P4/nmm SrHBr(001) on top of P6₃/mmc MoTe₂(0001)
functional: r²SCAN+rVV10
interface separation energy: 0.222 J/m^2
minimum interfacial distance: 3.76 Å
interface dipole: -0.0937 eV

ZrN(110) (rock salt type) with a Cu(111) overlayer
functional: r²SCAN+rVV10
work of interfacial separation per unit area: 2.73 J/m^2
min(W_sep, 2γ_metal): 2.73 J/m^2
wetting angle: 61.9 degrees
interfacial distance: 2.25 Å